Computed values

We ran PBEsol on cubic AlCuPtZr [#216] (remark: without LO-TO splitting) and found that its highest optical phonon frequency at Γ is 253 cm^-1.
We ran mBEEF on the (110) surface of HfZr2Cu [P4/mmm] (8.9 Å film) and found that its density of states within about 0.2 eV of the Fermi energy is 1.222 states/eV per atom.
We ran WC on the (11-20) surface of MgPb2S2Se [P3m1] (10.1 Å film) (remark: doubtful: it includes the strain energy of another functional's geometry) and found that its surface energy σ is 0.6 J/m2.
We ran SevenNet-l3i5 (machine-learned potential) on monoclinic ordered CuAlSe₀.₅Te₁.₅ [#5] and found that its E_form is -0.4 eV per atom.
When the (001) face of orthorhombic Si₆VW₂ [#21] (12.9 Å thick film) is calculated with TASK, the workfunction is 3.9 eV.
When the (0001) face of rhombohedral Co₉NbTa₂ [#166] (12.3 Å thick film) is calculated with PBEsol, the magnetic moment is 0.5 Bohr magnetons per atom.
When Cd substituting for Fe in B2 CoFe [Pm-3m] (1 in 16) is calculated with PBEsol+DMFT, the maximum long-time d-shell magnetic moment in the paramagnetic phase is 2.463 μB and the largest instantaneous d-electron local moment is 2.706 μB.
We ran MACE-MPA-0 (machine-learned potential) on Cd substituting for Mn (site 1 of 2) in Ti3Mn2 [P4/mmm] (1 in 16) and found that its substitutional energy is 1.5 eV.
When Pt substituting for Ga (3-fold site) in FeGa3 [P42/mnm] (4.17% Pt) is calculated with r2SCAN (remark: doubtful), the lattice parameter a is 6.155 Å, the unit-cell parameter c is 6.652 Å, the average bond length at the dopant site (3 nearest neighbors) is 2.588 Å and the relative variation of the volume per atom is 1.383 %.
When PbGe2Br6 [R-3m] is calculated with GW (G₀W₀@PBEsol), the computed largest gap near EF is 2.986 eV and the computed energy separation between the highest filled and lowest empty states is 2.986 eV.
When a neutral Co vacancy (next to 6 Co, 1 Cu and 7 Ti) in Ti3Co4Cu [R-3m] (32-atom cell) is calculated with r2SCAN, the density of states within about 0.4 eV of the Fermi energy is 0.611 states/eV per atom.
We ran HSEsol on the (010) face of orthorhombic ordered Ge₀.₅Si₀.₅O₂ [#65] (12.3 Å thick film) and found that its computed smallest direct gap is 4.436 eV.
We ran LDA on Rb-site K in vacancy-ordered double perovskite rubidium hexaiodopalladate (1 in 8) and found that its substitutional energy is 0.2 eV.
When the (110) surface of Pt4Cu [I4/m] (12.9 Å film) is calculated with HSE06, the workfunction is 5.3 eV.
When a neutral C interstitial in YZr3N4 [Pm-3m] (32-atom cell, from the pure elements) is calculated with optB88-vdW (remark: doubtful: it includes the strain energy of another functional's geometry), the energy of formation is 4.1 eV.
We ran r2SCAN on a (0001)-oriented film of TiZn₃ (around 8 angstroms thick, outermost zinc swapped out for platinum) and found that its workfunction is 4.8 eV.
We ran PBEsol on monoclinic CuGaSTe [#9] and found that its computed smallest direct gap is 0.523 eV.
We ran HSE06 on a neutral Al-site vacancy (V_{Al}) (next to 6 Al and 6 Cu) in rhombohedral Al₂Cu₂Ni [#160] (35-atom simulation cell) and found that its density of states within about 0.4 eV of the Fermi energy is 0.302 states/eV per atom.
We ran PBEsol on tetragonal ordered TiTa₀.₅Nb₀.₅Mo₆ [#139] and found that its E_form is -0.1 eV per atom.
When orthorhombic Mg₂O₄Si [#36] is calculated with HSE06, the lattice parameter a is 2.759 Å, the b-axis lattice constant is 9.375 Å and the unit-cell parameter c is 9.354 Å.
When a (001)-oriented film of NiRuSi (~10 Å thick, indexed on the ordered crystal's axes, outermost Ni replaced by Co) is calculated with HSE06, the density of states within about 0.2 eV of the Fermi energy is 0.348 states/eV per atom, the degree of spin polarisation around EF is -6.51 % and the maximum site-projected spin moment is 2.002 μB.
When a neutral Sc antisite on the Pt site (Sc_{Pt}) (next to 12 Pt) in cubic Pt₇Sc [#225] (32-atom supercell, Sc-rich conditions) is calculated with PET-OMat-S (machine-learned potential), the energy of formation is -4.7 eV.
When Pb substituting for Bi in LuBi2O4At [P4/mmm] (1 in 8) is calculated with r2SCAN, the computed largest gap near EF is 1.162 eV and the computed energy separation between the highest filled and lowest empty states is 0.000 eV.
When TaV3Cu2 [Amm2] is calculated with PET-OMAD-S (machine-learned potential), the E_form is 0.1 eV per atom.
When the (10-10) face of rhombohedral AlMgY₄Zn₂ [#166] (5.9 Å thick film) is calculated with r²SCAN+D3(BJ)-ATM, the workfunction is 3.3 eV.
When Sr2Ca6Si3Ge [Pm] is calculated with PET-OMat-S+D3(BJ) (machine-learned potential), the shear modulus (VRH average) is 23.28 GPa, the Young's modulus (Voigt–Reuss–Hill average) is 57.85 GPa, the highest Γ-point phonon frequency of the simulation cell is 260.4 cm^-1, the enthalpy of mixing ΔH_mix from the Pmc21 end members SrCa₃Ge₂ and SrCa₃Si₂ is -0.074 meV per atom, the νH is 0.242 and the polycrystalline P-wave velocity is 4.908 km s⁻¹.
When the (11-20) face of trigonal CaO₆SnTe [#149] (10.6 Å thick film) is calculated with PBEsol, the electron affinity χ is 5.5 eV.
We ran r²SCAN+rVV10 on a neutral O-site vacancy (V_{O}) in rhombohedral C₂CdCoO₆ [#148] (40-atom simulation cell, with respect to the elemental phases) and found that its energy of formation is 4.7 eV.
We ran r2SCAN on the (001) face of tetragonal NZr₂ [#141] (9.5 Å thick film) and found that its average nearest-neighbor distance is 2.246 Å, its slab thickness d between the centres of the outermost atoms is 7.410 Å and its closest atom–atom distance is 2.213 Å.
We ran HSE06 on triclinic ordered Al₀.₃₇₅Ga₀.₆₂₅P₀.₅As₀.₅ [#2] (remark: doubtful: this method may have relaxed the cell to another structure than the given one) and found that its density of states within about 0.4 eV of the Fermi energy is 0.146 states/eV per atom.
We ran LDA on a Cd substitutional on Zr (Cd_{Zr}) in rock salt CZr [#225] (substituted fraction x = 1/16) and found that its density of states within about 0.4 eV of the Fermi energy is 0.251 states/eV per atom.
We ran TASK on a 2D sheet of orthorhombic ordered InSe₀.₅S₀.₅ [#31] (2L) and found that its electron affinity χ is 3.8 eV.